{"compound": "orthorhombic MgCu₂SiS₄", "space_group": "Pmn2₁, #31", "system": "point defect Re_Cu, 1 in 8", "method": "r2SCAN", "net spin magnetic moment per cell [μ_B]": 2}
{"compound": "trigonal Mg₂SiO₄", "space_group": "P3̄m1, #164", "system": "point defect Cr_Si, 1 in 6", "method": "PBEsol", "net spin magnetic moment per cell [μ_B]": 2, "largest atomic spin magnetic moment [μ_B]": 1.540}
{"compound": "ZnTe", "space_group": "P6422", "system": "Ti substituting for Zn, 1 in 12", "method": "EV93", "net spin magnetic moment per cell [μ_B]": 2.006, "largest atomic spin magnetic moment [μ_B]": 1.472}
{"compound": "tetragonal Na₂MnSnSe₄", "space_group": "P4̄, #81", "system": "point defect Na_Mn×, 32-atom cell", "method": "r2SCAN+rVV10", "net spin magnetic moment per cell [μ_B]": 4, "largest atomic spin magnetic moment [μ_B]": 4.395}
{"compound": "tetragonal MnNiZn₆", "space_group": "P4/mmm, #123", "system": "point defect Cu_Ni, 1 in 4", "method": "r2SCAN", "remark": "doubtful", "net spin magnetic moment per cell [μ_B]": 13.49}
{"compound": "monoclinic Bi₂MnNiO₆", "space_group": "P2₁/c, #14", "system": "point defect Vac_Ni×, 40-atom cell", "method": "r2SCAN", "net spin magnetic moment per cell [μ_B]": 16, "largest atomic spin magnetic moment [μ_B]": 2.607}
{"compound": "Ga5AlAsSb5", "space_group": "Pm", "system": "neutral F interstitial, 24-atom cell", "method": "Hartree-Fock", "remark": "doubtful", "net spin magnetic moment per cell [μ_B]": 1, "largest atomic spin magnetic moment [μ_B]": 0.278}
{"compound": "β-SeO₂", "space_group": "Pmc2₁, #26", "system": "point defect H_O (site 3 of 3), 1 in 16", "method": "LDA", "net spin magnetic moment per cell [μ_B]": 0.999, "largest atomic spin magnetic moment [μ_B]": 0.229}